Calculations on Sn substituting for Si in K2SiAs2 (space group Ibam) (1 in 10) with HSE06 yield an energy of substitution of 0.4 eV.

With HSE06, we obtain for As on the Si site (next to 2 Co and 2 Ni) in Co$_{3}$NiSi$_{8}$ (cobalt nickel silicide) (space group P4/mmm) (substitution level 1/32) an energy of substitution of 0.8 eV.

With r2SCAN, we obtain for the (111) surface plane of Ba$_{2}$MgH$_{6}$ (barium magnesium hydride) (space group Fm$\bar{3}$m) (thickness t = 9.2 Å) an E$_{vac}$ − E$_{VBM}$ of 4.1 eV.

With r2SCAN, we obtain for intermetallic Mg$_{3}$Y$_{4}$Ru$_{2}$(110) (space group P2/m) (thickness t = 10.2 Å) a mean nearest-neighbor separation of 2.705 Å, a separation of the film's two opposite outermost atomic planes of 9.393 Å and a shortest interatomic distance d$_{min}$ of 2.438 Å.

With r2SCAN, we obtain for a neutral O vacancy defect (site 5 of 5) in γ-lead tetragermanate (28 atoms per supercell) a mean outward NN displacement Δr around the defect of -0.265 Å and a greatest distance moved by any host atom of 0.269 Å.

With r2SCAN, we obtain for Zn substituting for Mg in SrMgCu2Ga2 (space group C2/m) (1 in 4) an energy of substitution of 0.4 eV.

With MACE-MPA-0 (machine-learned potential), we obtain for intermetallic Ta$_{2}$Nb (space group I4/mmm) (remark: without LO-TO splitting) a highest optical phonon frequency at Γ of 166 cm^-1.

With r2SCAN, we obtain for Ir8Mg5CdSi2 (space group Amm2) a calculated bandgap energy of 0.0 eV.